DFT results

According to DFT-r2SCAN, ZrO2 (Pca21) (polar orthorhombic structure, axes b < c < a, in shear on (001) along [100], other stresses relaxed) has a lowest q = 0 optic-mode frequency at shear strain γ = 6.1% (negative for an unstable mode) of 2.89 THz.